Computed values

HSE06 on r²SCAN geometries gives a Ga atom (bonded to 4 O; 3.63 Å from the defect) at an O vacancy holding two H (charge 0; as two H on metals; the missing O was bonded to 1 Ga and 3 Zn; nearest metals Ga at 1.8 Å, Zn at 2.0 Å, Zn at 2.2 Å, Zn at 2.2 Å and Ga at 3.0 Å) in a-InGaZnO (In:Ga:Zn = 1:3:2) (remark: such values missed their lab check; a learned potential made the glass) a quadrupole coupling C_Q of ⁷¹Ga of -19.6 MHz.
HSE06 on r²SCAN geometries predicts that a Ga atom (bonded to 5 O; 2.32 Å from the defect) at interstitial H (charge -1; as a hydroxyl; nearest metals Ga at 2.3 Å, In at 2.4 Å, Zn at 2.7 Å, In at 2.7 Å and Zn at 2.8 Å) in a-InGaZnO (In:Ga:Zn = 2:1:2) (remark: such values missed their lab check; a learned potential made the glass; it may ionize in a larger cell; metals trap two of the electrons, and in HSE06 such forms are almost never as stable as charge +1) has a quadrupole coupling C_Q of ⁷¹Ga of -42.9 MHz.
HSE06 on r²SCAN geometries predicts that a Ga atom (neighbours O at 1.80, 1.86 and 1.88 Å; H at 1.64 Å; nearest metal Zn at 2.98 Å; 1.64 Å from the defect) at an O vacancy holding two H (charge +2; as one H on metal and a hydroxyl; the missing O was bonded to 2 Ga and 1 Zn; nearest metals Ga at 1.7 Å, Ga at 1.9 Å, In at 4.0 Å, Ga at 4.0 Å and Zn at 4.2 Å) in low-density amorphous InGaZnO4 (5.24 g/cm³) (remark: such values missed their lab check; a learned potential made the glass; the sign means little, as η is near 1) has a quadrupole coupling C_Q of ⁷¹Ga of 14.1 MHz and a field-gradient asymmetry η of 0.93.
r²SCAN with semicore states gives a Ga atom (bonded to 5 O at 1.83 to 2.13 Å) in amorphous Ga2O3 (defect-free, quenched sample 1) (remark: such values missed their lab check; a learned potential made the glass) a quadrupole coupling C_Q of ⁷¹Ga of -19.0 MHz.
LAK on r²SCAN geometries predicts that a Ga atom (bonded to 4 O; 2.68 Å from the defect) at an O vacancy (charge +2; the missing O was bonded to 1 In, 1 Ga and 1 Zn; nearest metals Ga at 2.3 Å, Zn at 2.4 Å, In at 2.5 Å, Ga at 2.7 Å and Zn at 3.2 Å) in a-InGaZnO (In:Ga:Zn = 1:3:6) (remark: such values missed their lab check; a learned potential made the glass; the sign means little, as η is near 1) has a quadrupole coupling C_Q of ⁷¹Ga of 13.3 MHz.
HSE06 on r²SCAN geometries predicts that a Ga atom (bonded to 4 O; 3.32 Å from the defect) at interstitial H (charge -1; as H on metal; nearest metals Zn at 1.6 Å, Zn at 1.8 Å, Zn at 2.6 Å, Ga at 2.9 Å and Zn at 3.2 Å) in amorphous oxide of Ga and Zn in the atomic ratio 1:5 (remark: such values missed their lab check; a learned potential made the glass; usually not the lowest form at this charge) has a quadrupole coupling C_Q of ⁷¹Ga of -13.4 MHz.
LAK on r²SCAN geometries predicts that a Ga atom (bonded to 4 O at 1.80 to 1.89 Å) (the lower in coupling of 2 such) in a-InGaZnO (In:Ga:Zn = 2:2:1) (defect-free, quenched sample 4) (remark: such values missed their lab check; a learned potential made the glass) has a quadrupole coupling C_Q of ⁷¹Ga of -17.1 MHz.
HSE06 on r²SCAN geometries gives a Ga atom (neighbours O at 1.94, 1.94, 1.98, 1.98 and 2.00 Å; nearest metal Ga at 2.91 Å; 2.5 Å from the defect) at an O vacancy (charge +2; the missing O was bonded to 3 Ga; nearest metals Ga at 2.0 Å, Ga at 2.1 Å, Ga at 2.5 Å, In at 3.0 Å and Ga at 3.3 Å) in amorphous oxide of In and Ga in the atomic ratio 1:5 (remark: such values missed their lab check; a learned potential made the glass) a quadrupole coupling C_Q of ⁷¹Ga of 24.5 MHz and a field-gradient asymmetry η of 0.05.
HSE06 on r²SCAN geometries predicts that a Ga atom (bonded to 4 O; 3.67 Å from the defect) at an O vacancy (charge 0; the missing O was bonded to 3 Ga; nearest metals Ga at 1.5 Å, Ga at 1.6 Å, Ga at 2.2 Å, Ga at 3.4 Å and Ga at 3.7 Å) in amorphous oxide of Ga and Zn in the atomic ratio 5:1 (remark: such values missed their lab check; a learned potential made the glass) has a quadrupole coupling C_Q of ⁷¹Ga of -18.0 MHz.
r²SCAN gives a Ga atom (bonded to 4 O at 1.83 to 1.92 Å) in a-InGaZnO (In:Ga:Zn = 2:3:1) (defect-free, quenched sample 1) (remark: such values missed their lab check; a learned potential made the glass) a quadrupole coupling C_Q of ⁷¹Ga of -24.1 MHz and a field-gradient asymmetry η of 0.74.